First-principles data

DFT (PBEsol) predicts that orthorhombic Cu3ErCa2 [Amm2] has a ΔH_f of -0.09 eV atom⁻¹.
r²SCAN+rVV10 gives monoclinic Pb2TlBrCl6 [P21/m] a ΔH_f of -1.17 eV atom⁻¹.
r²SCAN+rVV10 predicts that trigonal BiIO6 [P312] has a ΔH_f of -0.37 eV atom⁻¹.
r²SCAN+rVV10 gives RaAuBi [P63/mmc] a ΔH_f of -0.84 eV atom⁻¹.
DFT (r2SCAN) gives tetragonal ErLiO2 a ΔH_f of -3.22 eV atom⁻¹.
DFT (r2SCAN) predicts that MgWO4·2H2O [P21/c] has a ΔH_f of -1.83 eV atom⁻¹.
DFT (r2SCAN) predicts that monoclinic Ca2Ba3Si2N6 [C2/c] has a ΔH_f of -1.23 eV atom⁻¹.
rev-vdW-DF2 predicts that BaSrH4 [Pmc21] has a ΔH_f of -0.60 eV atom⁻¹.
r²SCAN+rVV10 gives hexagonal AlBaGe [P-6m2] a ΔH_f of -0.59 eV atom⁻¹.
DFT (r2SCAN) predicts that TbRu2P2 [I4/mmm] has a ΔH_f of -1.14 eV atom⁻¹.
DFT (r2SCAN) gives orthorhombic PtScB4 [Cmmm] a ΔH_f of -0.47 eV atom⁻¹.
DFT (r2SCAN) gives rhombohedral AgLaO2 [R-3m] a ΔH_f of -2.38 eV atom⁻¹.